We ran rigid-ion Morse (force field) on trigonal SnTi2O6 (space group P-31m) and found that its lowest optical phonon at the zone centre (negative if imaginary) is 200.1 cm⁻¹.
We ran SG4 on TaRh4Al5 (space group P4/mmm) and found that its theoretical band gap is 0.0 eV.
We ran LDA on a freestanding sheet of monoclinic AsP3 (space group Pm) (3 layers) (remark: doubtful) and found that its ionization energy is 4.8 eV.
We ran HSE06 on the (010) surface of YScInN3 (space group Pmmn) (7.1 Å film) and found that its ionization energy is 4.3 eV.
When a (001)-oriented slab of Au2Ba3Ge4 (about 9 Å thick (on the ordered crystal's own axes), with Ca for the outermost Ba) is calculated with TM, the work function is 3.9 eV.
When Al on the Sn site in triclinic SnZrS2Se2 (space group P-1) (1 in 4) is calculated with MACE-MPA-0+D3(BJ) (machine-learned potential), the substitution energy is -0.7 eV.
When a (001) slab of scheelite-type lithium scandium tetrafluoride (12.5 Å film) is calculated with r2SCAN+rVV10, the theoretical smallest direct gap is 6.756 eV.
When Ag on the Cu site in cubic CuCo7 (space group Fm-3m) (1 in 4) is calculated with r²SCAN, the density of states within about 0.4 eV of the Fermi level is 0.898 states/eV per atom, the spin polarisation near the Fermi level is -71.01 %, the net spin moment of the cell is 51.57 μB and the largest spin moment on one atom is 1.948 μB.
When a (11-20) slab of hexagonal SnTi4PN2 (space group P-6m2) (6.2 Å film) is calculated with r²SCAN, the surface energy is 1.8 J/m2.
We ran DD-r2SCANH on a neutral Se-on-Te antisite defect (site 1 of 3) in trigonal Pb6SSe2Te3 (space group P3m1) (36-atom cell) (remark: doubtful: the cells may differ in a second way, such as a distortion that only some of them made, so their differences needn't come from the stated change) and found that its theoretical widest gap near the Fermi level is 1.013 eV and its theoretical gap between filled and empty levels is 1.013 eV.
We ran vdW-DF3-opt1 on a (100) slab of monoclinic NiCoZr2 (space group P21/m) (9.8 Å film) and found that its density of states within about 0.2 eV of the Fermi level is 0.924 states/eV per atom.
When Ir on the Cd site in zinc blende cadmium sulphide (space group F-43m) (1 in 16) is calculated with r2SCAN-L (remark: doubtful: it includes the strain energy of another functional's geometry), the substitution energy is 3.3 eV.
We ran HSE06 on a (110)-oriented slab of Ag4NiSc5 (about 9 Å thick (on the ordered crystal's own axes), with Cd for the outermost Ag) and found that its work function is 3.9 eV.
We ran MACE-MPA-0 (machine-learned potential) on tetragonal Al2RuNiMn2Ti2 (space group P-4m2) and found that its volume is 13 Å³/atom.
We ran PBEsol on a neutral vacant Pt site (4-fold site) in monoclinic Pt4Sr2Si3 (space group C2) (36-atom cell) and found that its density of states within about 0.4 eV of the Fermi level is 0.476 states/eV per atom.
We ran PET-MAD-S 1.6 (machine-learned potential) on tetragonal Al4PtGe (space group P4/mmm) (remark: without LO-TO splitting) and found that its top optical phonon is 345 cm-1.